Simulation summary

Within PBE, SrGaGeH [P3m1] is found to have a modulus of rigidity (Hill average) of 35.91 GPa, an E_VRH of 84.98 GPa, a single-crystal elastic constant C11 of 119.5 GPa, a single-crystal elastic constant C12 of 28.26 GPa and a single-crystal elastic constant C13 of 17.64 GPa. Within PBE+D3(BJ), orthorhombic barium chloride [No. 62] is found to have a modulus of rigidity (Hill average) of 12.50 GPa, an E_VRH of 33.19 GPa, an energy relative to the P-62m phase of -3.39 meV per atom, a VRH Poisson's ratio of 0.328 and a vL (polycrystal) of 3.500 km s⁻¹.